Simulation summary

Q: What does r2SCAN+U+rVV10 give for C7H10CoN2O11 (space group No. 2)?
A: The electron effective mass m* along a direction tilted 14° from the reciprocal axis b* is 16 m_e and the conduction-band effective mass 18° off the bc-plane normal is 29 m_e.